Calculated properties

* AlH(Me-amd) adsorbed on Al/Cu-terminated θ-CuAl2(101), Me-amd: N,N'-dimethylacetamidinate: RPBE//rev-vdW-DF2 (remark: the same calculation in rev-vdW-DF2 missed its lab check) formation energy (against Al(s), CH4(g), NH3(g) and H2(g)) 4.58 eV
* HCOO adsorbed on Rh(211) precovered with 1.7 hfac per nm², 1.78 nm² cell, hfac: hexafluoroacetylacetonate: RPBE//rev-vdW-DF2 (remark: the same calculation in rev-vdW-DF2 missed its lab check on clean surfaces; the layer has a lower arrangement that the search missed; the search may have missed a lower arrangement of the layer) formation energy (against H2O(g), CH4(g) and H2(g)) 1.47 eV
* F on O's site in amorphous Ga-Zn oxide (Ga:Zn = 1:2), at an O site originally bonded to Ga at 1.86 Å, Ga at 1.88 Å, Zn at 1.96 Å, Fermi level at the conduction band minimum, against ½F2 and ½O2: HSE06 (relaxed in HSE06) (remark: a learned potential made the glass; not checked against measurements; one site in one model) formation energy (charge +1) -0.11 eV, formation energy (charge -1) 0.70 eV
* Ga on Hf's site near the interface of amorphous HfO2 on amorphous InGa3Zn2O8, 1.5 Å into the amorphous HfO2 from interface 2, at a site bonded to 6 O, Fermi level at the VBM of amorphous InGa3Zn2O8, against α-Ga and hcp Hf: HSE06 (remark: one site in one model; a hybrid's energy for a metal is a doubtful reference; not checked against measurements) formation energy (charge +1) 5.56 eV, formation energy (charge -1) 8.23 eV
* interstitial H near the interface of SiO₂ on the polar faces of Al₀.₂₅Ga₀.₇₅N, 3.6 Å into the amorphous SiO2 from interface 2, the N face, (000-1), of Al0.25Ga0.75N against SiO2, bonded to 1 O at charge +1, bonded to 1 Ga at charge -1, Fermi level at the VBM of Al0.25Ga0.75N, against H2 molecules: HSE06 (remark: one site in one model; includes a wider rearrangement of the stack; not checked against measurements) formation energy (charge -1) 3.61 eV
* TaH3(NH3)Cp2 adsorbed on N-terminated ε-TaN(10-11): r2SCAN+rVV10//rev-vdW-DF2 (remark: the same calculation in rev-vdW-DF2 missed its lab check; an adsorbate's ring lies on the surface, and has nearly left its metal; some starts fell apart, so it may be short-lived) formation energy (against Ta(s), CH4(g), NH3(g) and H2(g)) 8.08 eV
* Ir(CH₂CCH₂)* on Si-terminated IrSi(011) (b < a < c) at a preadsorbed Si coverage of 16.5 nm⁻², 1.57 nm² cell: rev-vdW-DF2 (remark: this method missed its lab check on clean surfaces; the surface itself rearranges) formation energy (against Ir(s), CH4(g) and H2(g)) 2.34 eV, change in adsorption energy from the clean surface (positive if weaker) -1.09 eV
* C_i near the SiO₂/4H-SiC(0001) and (000-1) interfaces (structure model 3), 0.6 Å into the amorphous SiO2 from interface 2, the C face, (000-1), of 4H-SiC against SiO2, bonded to 1 C + 1 O at charge +2, bonded to 1 C + 1 H + 1 O + 1 Si at charge -2, Fermi level at the VBM of 4H-SiC, against graphite: r²SCAN (remark: one site in one model; includes a wider rearrangement of the stack; the defect moves or rebonds away from this site; not checked against measurements) formation energy (charge -2) 7.45 eV
* CHNHC/CoSi₂(110) with mixed Co/Si termination: RPBE//rev-vdW-DF2 (remark: the same calculation in rev-vdW-DF2 missed its lab check) formation energy (against CH4(g), NH3(g) and H2(g)) 4.07 eV
* OH(ads) on CO-precovered Mo(110) with a CO areal density of 10.7 × 10^14 cm⁻², 1.12 nm² cell: optB88-vdW//rev-vdW-DF2 (remark: the same calculation in rev-vdW-DF2 missed its lab check on clean surfaces) formation energy (against H2O(g) and H2(g)) -0.87 eV, change in adsorption energy from the clean surface (positive if weaker) 0.59 eV
* interstitial H near the interface of HfO2 on GaN(0001), 2.5 Å into the GaN from interface 1, the Ga face, (0001), of GaN against HfO2, bonded to 1 N at charge +1, bonded to 3 Ga at charge -1, Fermi level at the VBM of GaN, against H2 molecules: HISS (remark: one site in one model; not checked against measurements) formation energy (charge +1) -1.22 eV, formation energy (charge 0) 3.12 eV, formation energy (charge -1) 5.46 eV
* missing O atom near the interface of amorphous La₂O₃ with amorphous HfO₂, 0.5 Å into the amorphous HfO2 from interface 1, at a site bonded to 2 Hf + 2 La, Fermi level at the VBM of amorphous La2O3, against O2 molecules: HISS (remark: one site in one model; not checked against measurements) formation energy (charge +1) 2.41 eV, formation energy (charge 0) 6.58 eV, formation energy (charge -1) 11.48 eV, formation energy (charge -2) 16.48 eV
* interstitial O near the a-SiO₂/a-InGaZnO₄ interface in structure model 2, 1.9 Å into the amorphous SiO2 from interface 2, bonded to 1 O at charge +1, bonded to 1 In + 1 Si at charge -2, Fermi level at the VBM of amorphous InGaZnO4, against O2 molecules: HISS (remark: one site in one model; includes a wider rearrangement of the stack; the defect moves or rebonds away from this site; not converged with the cell's size; not checked against measurements) formation energy (charge -1) 3.79 eV, formation energy (charge -2) 5.39 eV
* N_Si near the SiO₂/Si(001) interface, 1.5 Å into the Si from interface 2, at a site bonded to 2 O + 2 Si, Fermi level at the VBM of Si, against N2 molecules and Si: HISS (remark: one site in one model; not checked against measurements) formation energy (charge -2) 7.55 eV
* SiH₃SiHSiH₃ on Si-terminated MnP-type RhSi(011) (cell axes b < a < c) pre-covered with 12.6 Si/nm², 1.58 nm² cell: rev-vdW-DF2 (remark: this method missed its lab check on clean surfaces; the search may have missed a lower arrangement of the layer) formation energy (against SiH4(g) and H2(g)) -0.90 eV
* Ti(N(CH3)2)3Cp adsorbed on N/Ti-terminated TiN(100): rev-vdW-DF2 (remark: this method missed its lab check) formation energy (against Ti(N(CH3)2)3Cp(g)) -1.04 eV
* CH2CH2OH adsorbed on Ir(111) precovered with 2.5 Me-amd per nm², 1.61 nm² cell, Me-amd: N,N'-dimethylacetamidinate: RPBE//rev-vdW-DF2 (remark: the same calculation in rev-vdW-DF2 missed its lab check on clean surfaces) formation energy (against CH4(g), H2O(g) and H2(g)) 3.25 eV
* Al(N(CH₃)₂) adsorbate on RuAl(110) with mixed Al/Ru termination: r2SCAN+rVV10//rev-vdW-DF2 (remark: the same calculation in rev-vdW-DF2 missed its lab check; the slab's lower magnetic state isn't used) formation energy (against Al(s), CH4(g), NH3(g) and H2(g)) 0.16 eV
* HCOO(ads) on CH₃-precovered Ru(0001) with a CH₃ areal density of 5.9 × 10^14 cm⁻², 1.02 nm² cell: r2SCAN+rVV10//rev-vdW-DF2 (remark: the same calculation in rev-vdW-DF2 missed its lab check on clean surfaces) formation energy (against H2O(g), CH4(g) and H2(g)) 0.61 eV, change in adsorption energy from the clean surface (positive if weaker) -0.12 eV
* single O vacancy in the near-interface region of an amorphous SiO₂/(2̄01)-oriented β-Ga₂O₃ structure, 3.0 Å into the β-Ga2O3 from interface 2, at a site bonded to 4 Ga, Fermi level at the VBM of β-Ga2O3, against O2 molecules: HISS (remark: one site in one model; not checked against measurements) formation energy (charge +1) 2.12 eV, formation energy (charge 0) 5.33 eV, formation energy (charge -1) 10.39 eV
* interstitial O near the interface of amorphous Al2O3 on amorphous InGaZn4O7, 1.4 Å into the amorphous Al2O3 from interface 2, bonded to 2 Al + 1 In at charge +1, bonded to 2 Al + 1 In at charge -2, Fermi level at the VBM of amorphous InGaZn4O7, against O2 molecules: HSE06 (remark: one site in one model; the defect moves or rebonds away from this site; not checked against measurements) formation energy (charge -2) 4.21 eV
* interstitial N near the interface of SiO2 on Si3N4, 5.6 Å into the amorphous SiO2 from interface 1, bonded to 1 O + 1 Si at charge 0, bonded to 1 O + 2 Si at charge -1, Fermi level at the VBM of amorphous Si3N4, against N2 molecules: HISS (remark: one site in one model; not checked against measurements) formation energy (charge 0) 3.89 eV, formation energy (charge -1) 7.12 eV
* NH(ads) on (Al,Co)-terminated CoAl(110) with preadsorbed Al (14.3 nm⁻²), 0.91 nm² cell: r2SCAN+rVV10//rev-vdW-DF2 (remark: the same calculation in rev-vdW-DF2 missed its lab check on clean surfaces; the slab's lower magnetic state isn't used) formation energy (against NH3(g) and H2(g)) -1.30 eV, change in adsorption energy from the clean surface (positive if weaker) -0.77 eV
* near-interfacial H_i defect in an a-HfO₂/a-Al₂O₃ stack, 2.7 Å into the amorphous HfO2 from interface 1, bonded to 1 O at charge +1, bonded to 2 Hf at charge -1, Fermi level at the VBM of amorphous HfO2, against H2 molecules: HISS (remark: one site in one model; includes a wider rearrangement of the stack; its depth differs with its charge; not checked against measurements) formation energy (charge +1) -3.76 eV